DFT results

With LAK on r²SCAN geometries, we obtain for a Zn atom (bonded to 4 O; 2.72 Å from the defect) at interstitial H (charge -1; as a hydroxyl; nearest metals Zn at 2.5 Å, Ga at 2.5 Å, Zn at 2.6 Å, Zn at 2.7 Å and Zn at 3.0 Å) in amorphous GaZnO_x (Ga/Zn = 1/2) (remark: such values missed their lab check; a learned potential made the glass; metals trap two of the electrons, and in HSE06 such forms are almost never as stable as charge +1; includes a lasting rearrangement of the glass) a ⁶⁷Zn quadrupolar coupling constant C_Q of 31.0 MHz.
Calculations on a Zn atom (bonded to 3 O; to 4 O without the defect; 2.41 Å from the defect) at an O vacancy (charge 0; the missing O was bonded to 1 In and 3 Zn; nearest metals Zn at 1.7 Å, In at 2.4 Å, Zn at 2.4 Å, Zn at 2.7 Å and Zn at 3.0 Å) in amorphous InZnO_x (In/Zn = 1/2) with r²SCAN (remark: such values missed their lab check; a learned potential made the glass) yield a ⁶⁷Zn quadrupolar coupling constant C_Q of 45.7 MHz and a quadrupole asymmetry parameter η of 0.30.
Calculations on a Zn atom (bonded to 4 O; 3.51 Å from the defect) at an O vacancy holding two H (charge 0; as two H on metals; the missing O was bonded to 3 In and 1 Zn; nearest metals In at 1.7 Å, Zn at 2.3 Å, In at 2.4 Å, In at 2.7 Å and In at 3.6 Å) in amorphous InZnO_x (In/Zn = 1/3) with r²SCAN (remark: such values missed their lab check; a learned potential made the glass) yield a ⁶⁷Zn quadrupolar coupling constant C_Q of -12.3 MHz and a quadrupole asymmetry parameter η of 0.47.
With LAK on r²SCAN geometries, we obtain for a Zn atom (bonded to 4 O; 3.25 Å from the defect) at an O vacancy holding one H (charge +1; as H on metal; the missing O was bonded to 2 Ga and 2 Zn; nearest metals Ga at 2.2 Å, Zn at 2.4 Å, Ga at 2.4 Å, Zn at 2.6 Å and Ga at 3.5 Å) in amorphous Ga-Zn oxide (Ga:Zn = 2:1) (remark: such values missed their lab check; a learned potential made the glass) a ⁶⁷Zn quadrupolar coupling constant C_Q of -24.5 MHz.